Crystal  Space group  Case  Theory  Remark  Result
MgAgCu  P4/nmm, no. 129  point defect Zn_{Cu}, 1/8 substitution  DFT (LDA)  -  DOS within ~0.4 eV of EF 0.281 states/eV per atom
V2W  Fd-3m  Mn substituting for V, 1 in 16  DFT-r2SCAN  -  DOS within ~0.4 eV of EF 0.740 states/eV per atom
MgY4Rh5  P4/mmm, no. 123  point defect Ti_{Y} (14-fold site), 1/16 substitution  r2SCAN+SOC  -  DOS within ~0.4 eV of EF 0.418 states/eV per atom
1T-NbTe2  P-3m1  Bi substituting for Nb, 25% Bi  r2SCAN+D3(BJ)  -  DOS within ~0.4 eV of EF 0.541 states/eV per atom
MgAgZn2Se4  I-42m, no. 121  -  DFT-PBEsol  -  DOS within ~0.4 eV of EF 0.490 states/eV per atom
Ba5InGa2  Fmmm, no. 69  point defect Sn_{Ga}, 1/8 substitution  DFT-r2SCAN  -  DOS within ~0.4 eV of EF 1.008 states/eV per atom
Ti3Pd5  P4/mmm, no. 123  substitutional vanadium impurity at the palladium site (next to 5 Pd and 5 Ti), 1/20 substitution  DFT-r2SCAN  -  DOS within ~0.4 eV of EF 0.650 states/eV per atom; spin polarization ratio near the Fermi energy 3.60 %; total magnetic moment per cell 4.117 μ_B; largest single-site spin moment (m_max) 2.283 μ_B
Y3MoC3  Cmcm, no. 63  point defect La_{Y} (site 1 of 2), dopant: La, 8.33%  DFT-PBEsol  -  DOS within ~0.4 eV of EF 0.403 states/eV per atom
ScHfRuCo  P4mm, no. 99  point defect Zr_{Hf}, 1/8 substitution  DFT-r2SCAN  -  DOS within ~0.4 eV of EF 0.360 states/eV per atom; spin polarization ratio near the Fermi energy 26.72 %; largest single-site spin moment (m_max) 1.162 μ_B
V2RhPt5  Pbam, no. 55  -  DFT-PBEsol  -  DOS within ~0.4 eV of EF 1.044 states/eV per atom; spin polarization ratio near the Fermi energy 55.11 %; largest single-site spin moment (m_max) 1.179 μ_B
ZrTaS2Te2  P3m1, no. 156  -  HSE06+D3(BJ)  -  DOS within ~0.4 eV of EF 0.379 states/eV per atom
CaF2-type platinum dialuminide  -  point defect As_{Pt}, 1/16 substitution  r2SCAN+SOC  -  DOS within ~0.4 eV of EF 0.350 states/eV per atom
Ti2CoNi2Si4  P-3m1, no. 164  point defect V_{Ni} (q = 0), 36-atom supercell  DFT-HSE06  -  DOS within ~0.4 eV of EF 0.385 states/eV per atom
Nb4AgSnC2  P-6m2, no. 187  point defect Sn_{i} (q = 0), 32-atom supercell  r2SCAN+D3(BJ)  -  DOS within ~0.4 eV of EF 0.434 states/eV per atom
L12 Fe3Pt  Pm-3m  Bi substituting for Fe, 1 in 24  DFT-PBEsol  -  DOS within ~0.4 eV of EF 1.150 states/eV per atom; spin polarization ratio near the Fermi energy -26.13 %; total magnetic moment per cell 60.82 μ_B; largest single-site spin moment (m_max) 2.777 μ_B
Zr3Nb4N7  Cm, no. 8  -  HISS  -  DOS within ~0.4 eV of EF 0.195 states/eV per atom
GeSiCSn  Cm, no. 8  point defect In_{Ge} (site 1 of 3), 1/6 substitution  DFT-HSE06  -  DOS within ~0.4 eV of EF 0.064 states/eV per atom
Hf3VFe8  R3m, no. 160  -  DFT-PBEsol  doubtful  DOS within ~0.4 eV of EF 1.094 states/eV per atom; spin polarization ratio near the Fermi energy -16.32 %; largest single-site spin moment (m_max) 1.730 μ_B
AgCuSb  P4/nmm, no. 129  -  r2SCAN+SOC  -  DOS within ~0.4 eV of EF 0.303 states/eV per atom
Zr4CuC2N  R-3m  neutral C-on-N antisite, 32-atom cell  r2SCAN+SOC  -  DOS within ~0.4 eV of EF 0.434 states/eV per atom
Sr2CeIrO6  P21/c  -  DFT-PBEsol  -  DOS within ~0.4 eV of EF 0.489 states/eV per atom; spin polarization ratio near the Fermi energy -19.04 %; largest single-site spin moment (m_max) 0.288 μ_B
Ag2Zn5Al  I4/mmm  Li substituting for Zn (next to 4 Ag, 2 Al and 6 Zn), 1 in 20  DFT-PBEsol  -  DOS within ~0.4 eV of EF 0.278 states/eV per atom
Hf3Mo2Pd  Cmmm, no. 65  -  DFT-PBEsol  -  DOS within ~0.4 eV of EF 0.983 states/eV per atom
ordered Ta1.25Nb0.75C  Cm, no. 8  point defect V_{Nb} (q = 0) (site 1 of 3), 36-atom supercell  DFT-HSE06  -  DOS within ~0.4 eV of EF 0.268 states/eV per atom